Calculated properties

Q: What does HSE06 ΔSCF on r²SCAN+rVV10 geometries give for an F atom (bonded to C; one of 2 alike) of intact adsorbed CHF3 on bare, unpassivated ($\bar{1}$11) surface of the monoclinic polymorph of HfO$_2$ (surface coverage 0.76 nm⁻²) (remark: its lab check passed, but had no case like this)?
A: The E$_B$(F 1s) (adsorbate-free surface E$_{vac}$ = 0, calibrated to one experimental line) is 694.20 eV.